compound  system  functional  remark  log10 of the unblocked reaction probability per gas-surface encounter at 300 °C (no blocking by the layer)
elementary step CH3CH2OH* → CH2CH2OH* + H* on CH2CHCH2-covered Rh(111) with 3.0 preadsorbed CH2CHCH2 per nm²  surface cell area 1.01 nm²  harmonic transition-state theory on r2SCAN+rVV10//rev-vdW-DF2  the same calculation in rev-vdW-DF2 missed its lab check on clean surfaces' barriers; any barrier to entering the layer is left out; the slab's lower magnetic state isn't used  -3.7
dissociation of adsorbed O3 into adsorbed O2 and O on O-precovered Ru(10-15) (8.9 O atoms per nm²)  surface cell area 1.35 nm²  harmonic transition-state theory on optB88-vdW//rev-vdW-DF2  the same calculation in rev-vdW-DF2 missed its lab check on clean surfaces' barriers; the layer rearranges into a higher form than its reference, and a lower one may exist; the search may have missed a lower arrangement of the layer; the barrier may be far too high, as the top wasn't joined to the reactant; any barrier to entering the layer is left out; no saddle, as the path falls straight to the products  0.0